Calculated properties

amorphous Ga-Zn oxide (Ga:Zn = 5:1), Zn atom (bonded to 4 O at 1.92 to 2.24 Å), defect-free, quenched sample 4 by r2SCAN (remark: such values missed their lab check; a learned potential made the glass; the sign means little, as η is near 1) -> quadrupole coupling C_Q of ⁶⁷Zn -20.2 MHz, field-gradient asymmetry η 0.94
amorphous Ga-Zn oxide (Ga:Zn = 1:2), Zn atom (bonded to 3 O; to 4 O without the defect; 2.31 Å from the defect) at an O vacancy holding two H (charge +2; as one H on metal and a hydroxyl; the missing O was bonded to 1 Ga and 3 Zn; nearest metals Ga at 1.7 Å, Zn at 2.1 Å, Zn at 2.3 Å, Zn at 2.9 Å and Ga at 3.4 Å) by HSE06 on r2SCAN geometries (remark: such values missed their lab check; a learned potential made the glass) -> quadrupole coupling C_Q of ⁶⁷Zn 47.6 MHz
amorphous In-Ga-Zn oxide (In:Ga:Zn = 1:1:2), Zn atom (bonded to 3 O; to 4 O without the defect; 2.51 Å from the defect) at an O vacancy holding one H (charge -1; as H on metal; the missing O was bonded to 1 In and 3 Zn; nearest metals Zn at 1.7 Å, In at 1.8 Å, Zn at 2.2 Å, Zn at 2.5 Å and Zn at 3.5 Å) by r2SCAN (remark: such values missed their lab check; a learned potential made the glass; it may ionize in a larger cell; metals trap two of the electrons, and in HSE06 such forms are almost never as stable as charge +1) -> quadrupole coupling C_Q of ⁶⁷Zn 47.6 MHz, field-gradient asymmetry η 0.38
amorphous oxide with a metal composition of In:Ga:Zn = 5:1:6, Zn atom (bonded to 5 O at 2.01 to 2.23 Å), sample 5, generated by quenching, no defect introduced by HSE06 on r2SCAN geometries (remark: such values missed their lab check; a learned potential made the glass) -> quadrupole coupling C_Q of ⁶⁷Zn 13.3 MHz
amorphous oxide with a metal composition of In:Ga:Zn = 3:2:1, Zn atom (bonded to 4 O; 3.62 Å from the defect) at an O vacancy (charge +2; the missing O was bonded to 1 In, 1 Ga and 1 Zn; nearest metals Ga at 2.2 Å, In at 2.5 Å, Zn at 2.6 Å, In at 3.1 Å and Ga at 3.5 Å) by r2SCAN (remark: such values missed their lab check; a learned potential made the glass) -> quadrupole coupling C_Q of ⁶⁷Zn 25.0 MHz, field-gradient asymmetry η 0.64
amorphous oxide with a metal composition of In:Ga:Zn = 1:3:6, Zn atom (bonded to 4 O; 3.72 Å from the defect) at an O vacancy holding one H (charge -1; as H on metal; the missing O was bonded to 1 Ga and 3 Zn; nearest metals Zn at 1.5 Å, Ga at 1.7 Å, Zn at 2.0 Å, Zn at 2.3 Å and Ga at 3.5 Å) by LAK on r2SCAN geometries (remark: such values missed their lab check; a learned potential made the glass; metals trap two of the electrons, and in HSE06 such forms are almost never as stable as charge +1) -> quadrupole coupling C_Q of ⁶⁷Zn 25.7 MHz
amorphous indium-zinc oxide (5:1 In:Zn), Zn atom (bonded to 4 O; 3.96 Å from the defect) at an O vacancy (charge +2; the missing O was bonded to 3 In; nearest metals In at 2.2 Å, In at 2.4 Å, In at 2.7 Å, Zn at 2.9 Å and In at 3.4 Å) by LAK on r2SCAN geometries (remark: such values missed their lab check; a learned potential made the glass) -> quadrupole coupling C_Q of ⁶⁷Zn 21.1 MHz
amorphous oxide with a metal composition of In:Ga:Zn = 1:1:4, Zn atom (bonded to 4 O at 1.91 to 2.00 Å), sample 5, generated by quenching, no defect introduced by HSE06 on r2SCAN geometries (remark: such values missed their lab check; a learned potential made the glass) -> quadrupole coupling C_Q of ⁶⁷Zn 21.1 MHz
amorphous In-Ga-Zn oxide (In:Ga:Zn = 1:4:1), Zn atom (bonded to 4 O at 1.88 to 2.09 Å), defect-free, quenched sample 4 by r2SCAN (remark: such values missed their lab check; a learned potential made the glass) -> quadrupole coupling C_Q of ⁶⁷Zn -24.7 MHz, field-gradient asymmetry η 0.78
amorphous indium-zinc oxide (2:1 In:Zn), Zn atom (bonded to 4 O; 3.08 Å from the defect) at interstitial H (charge -1; as H on metal; nearest metals In at 1.8 Å, In at 2.0 Å, Zn at 2.9 Å, Zn at 3.1 Å and In at 3.4 Å) by r2SCAN (remark: such values missed their lab check; a learned potential made the glass; usually not the lowest form at this charge) -> quadrupole coupling C_Q of ⁶⁷Zn 17.9 MHz, field-gradient asymmetry η 0.72
amorphous oxide with a metal composition of In:Ga:Zn = 1:2:1, Zn atom (neighbours O at 1.94, 2.03 and 2.05 Å; H at 1.64 Å; nearest metal Ga at 3.15 Å; 1.64 Å from the defect) at interstitial H (charge -1; as H on metal; nearest metals Zn at 1.6 Å, Ga at 1.9 Å, Ga at 3.0 Å, Ga at 3.1 Å and Ga at 3.2 Å) by LAK on r2SCAN geometries (remark: such values missed their lab check; a learned potential made the glass; usually not the lowest form at this charge) -> quadrupole coupling C_Q of ⁶⁷Zn 11.3 MHz, field-gradient asymmetry η 0.39
amorphous gallium-zinc oxide (1:5 Ga:Zn), Zn atom (bonded to 4 O; 2.63 Å from the defect) at an O vacancy with one H 2.3 Å away (charge -1; as H on metal; the missing O was bonded to 1 Ga and 3 Zn; the metals nearest to the vacant site are Zn at 1.3 Å, Ga at 1.5 Å, Zn at 2.0 Å, Zn at 2.4 Å and Zn at 3.5 Å) by LAK on r2SCAN geometries (remark: such values missed their lab check; a learned potential made the glass; metals trap two of the electrons, and in HSE06 such forms are almost never as stable as charge +1; the sign means little, as η is near 1) -> quadrupole coupling C_Q of ⁶⁷Zn -17.3 MHz
amorphous oxide with a metal composition of In:Ga:Zn = 10:1:1, Zn atom (bonded to 5 O; 2.71 Å from the defect) at interstitial H (charge +1; as a hydroxyl; nearest metals In at 2.6 Å, In at 2.6 Å, Zn at 2.7 Å, In at 2.8 Å and In at 3.3 Å) by r2SCAN (remark: such values missed their lab check; a learned potential made the glass) -> quadrupole coupling C_Q of ⁶⁷Zn -19.5 MHz, field-gradient asymmetry η 0.79
amorphous gallium-zinc oxide (2:1 Ga:Zn), Zn atom (bonded to 4 O; 3.93 Å from the defect) at an O vacancy holding two H (charge +2; as one H on metal and a hydroxyl; the missing O was bonded to 2 Ga and 2 Zn; nearest metals Ga at 1.7 Å, Ga at 2.3 Å, Zn at 2.4 Å, Zn at 2.5 Å and Ga at 3.5 Å) by LAK on r2SCAN geometries (remark: such values missed their lab check; a learned potential made the glass) -> quadrupole coupling C_Q of ⁶⁷Zn 20.8 MHz
amorphous indium-zinc oxide (1:1 In:Zn), Zn atom (bonded to 4 O at 1.92 to 2.06 Å), sample 7, generated by quenching, no defect introduced by HSE06 on r2SCAN geometries (remark: such values missed their lab check; a learned potential made the glass) -> quadrupole coupling C_Q of ⁶⁷Zn 21.6 MHz
amorphous In-Ga-Zn oxide (In:Ga:Zn = 1:3:2), Zn atom (bonded to 4 O at 1.95 to 2.00 Å), defect-free, quenched sample 8 by HSE06 on r2SCAN geometries (remark: such values missed their lab check; a learned potential made the glass) -> quadrupole coupling C_Q of ⁶⁷Zn -17.1 MHz
amorphous In-Zn oxide (In:Zn = 1:5), Zn atom (bonded to 4 O; 3.90 Å from the defect) at an O vacancy holding one H (charge -1; as H on metal; the missing O was bonded to 1 In and 3 Zn; nearest metals Zn at 1.6 Å, Zn at 1.9 Å, In at 2.1 Å, Zn at 2.5 Å and Zn at 3.1 Å) by r2SCAN (remark: such values missed their lab check; a learned potential made the glass; it may ionize in a larger cell; metals trap two of the electrons, and in HSE06 such forms are almost never as stable as charge +1) -> quadrupole coupling C_Q of ⁶⁷Zn 23.9 MHz, field-gradient asymmetry η 0.53
amorphous In-Ga-Zn oxide (In:Ga:Zn = 3:1:2), Zn atom (bonded to 5 O; 2.60 Å from the defect) at interstitial H (charge -1; as a hydroxyl; nearest metals In at 2.5 Å, In at 2.6 Å, Zn at 2.6 Å, Zn at 2.7 Å and Zn at 2.7 Å) by LAK on r2SCAN geometries (remark: such values missed their lab check; a learned potential made the glass; metals trap two of the electrons, and in HSE06 such forms are almost never as stable as charge +1; includes a lasting rearrangement of the glass) -> quadrupole coupling C_Q of ⁶⁷Zn -12.6 MHz
amorphous In-Zn oxide (In:Zn = 1:3), Zn atom (bonded to 4 O; 3.69 Å from the defect) at an O vacancy (charge 0; the missing O was bonded to 2 In and 1 Zn; nearest metals Zn at 1.2 Å, In at 1.9 Å, In at 2.1 Å, Zn at 3.2 Å and Zn at 3.4 Å) by LAK on r2SCAN geometries (remark: such values missed their lab check; a learned potential made the glass; the sign means little, as η is near 1) -> quadrupole coupling C_Q of ⁶⁷Zn -23.8 MHz
amorphous In-Ga-Zn oxide (In:Ga:Zn = 2:1:3), Zn atom (neighbours O at 1.96, 1.97 and 1.98 Å; H at 1.64 Å; nearest metal Zn at 2.73 Å; 1.64 Å from the defect) at an O vacancy holding two H (charge 0; as two H on metals; the missing O was bonded to 1 Ga and 3 Zn; nearest metals Zn at 1.9 Å, Zn at 2.0 Å, Zn at 2.5 Å, Ga at 3.2 Å and Zn at 3.3 Å) by r2SCAN (remark: such values missed their lab check; a learned potential made the glass) -> quadrupole coupling C_Q of ⁶⁷Zn -10.3 MHz, field-gradient asymmetry η 0.68
amorphous form of InGaZnO₄, Zn atom (with a share of the trapped electrons; neighbours O at 1.97 and 2.03 Å; nearest metal Zn at 2.47 Å; 1.23 Å from the defect) at an O vacancy with one H 2.7 Å away (charge -1; as H on metal; the missing O was bonded to 1 In and 2 Zn; the metals nearest to the vacant site are Zn at 1.2 Å, Zn at 1.8 Å, In at 2.3 Å, Ga at 2.9 Å and Ga at 2.9 Å) by LAK on r2SCAN geometries (remark: such values missed their lab check; a learned potential made the glass; metals trap two of the electrons, and in HSE06 such forms are almost never as stable as charge +1) -> quadrupole coupling C_Q of ⁶⁷Zn 41.6 MHz, field-gradient asymmetry η 0.15
amorphous oxide with a metal composition of In:Ga:Zn = 3:1:1, Zn atom (bonded to 4 O; 2.70 Å from the defect) at interstitial H (charge -1; as H on metal; nearest metals In at 1.9 Å, In at 2.0 Å, Zn at 2.7 Å, Ga at 2.9 Å and In at 3.4 Å) by r2SCAN (remark: such values missed their lab check; a learned potential made the glass; usually not the lowest form at this charge) -> quadrupole coupling C_Q of ⁶⁷Zn 26.6 MHz, field-gradient asymmetry η 0.80
amorphous gallium-zinc oxide (1:1 Ga:Zn), Zn atom (bonded to 4 O; 2.93 Å from the defect) at interstitial H (charge -1; as a hydroxyl; nearest metals Zn at 2.5 Å, Ga at 2.6 Å, Ga at 2.6 Å, Zn at 2.7 Å and Zn at 2.9 Å) by r2SCAN (remark: such values missed their lab check; a learned potential made the glass; metals trap two of the electrons) -> quadrupole coupling C_Q of ⁶⁷Zn -20.1 MHz, field-gradient asymmetry η 0.86
amorphous indium-zinc oxide (1:2 In:Zn), Zn atom (bonded to 4 O; to 5 O without the defect; 3.92 Å from the defect) at an O vacancy (charge +2; the missing O was bonded to 2 In and 2 Zn; nearest metals Zn at 1.9 Å, In at 1.9 Å, Zn at 2.0 Å, In at 2.5 Å and Zn at 3.0 Å) by LAK on r2SCAN geometries (remark: such values missed their lab check; a learned potential made the glass) -> quadrupole coupling C_Q of ⁶⁷Zn 27.3 MHz
amorphous oxide with a metal composition of In:Ga:Zn = 5:1:3, Zn atom (bonded to 3 O and 1 H; to 4 O without the defect; 1.72 Å from the defect) at an O vacancy holding one H (charge -1; as H on metal; the missing O was bonded to 2 In and 2 Zn; nearest metals In at 1.7 Å, In at 2.0 Å, Zn at 2.3 Å, Zn at 2.9 Å and Ga at 3.6 Å) by LAK on r2SCAN geometries (remark: such values missed their lab check; a learned potential made the glass; it may ionize in a larger cell; metals trap two of the electrons, and in HSE06 such forms are almost never as stable as charge +1) -> quadrupole coupling C_Q of ⁶⁷Zn -35.8 MHz
amorphous oxide with a metal composition of In:Ga:Zn = 4:1:1, Zn atom (neighbours O at 1.89, 1.99 and 2.05 Å; H at 1.64 Å; nearest metal In at 3.00 Å; 1.64 Å from the defect) at an O vacancy holding two H (charge 0; as two H on metals; the missing O was bonded to 3 In and 1 Zn; nearest metals In at 2.2 Å, Zn at 2.2 Å, In at 2.3 Å, In at 2.5 Å and Ga at 3.2 Å) by HSE06 on r2SCAN geometries (remark: such values missed their lab check; a learned potential made the glass) -> quadrupole coupling C_Q of ⁶⁷Zn 20.7 MHz, field-gradient asymmetry η 0.74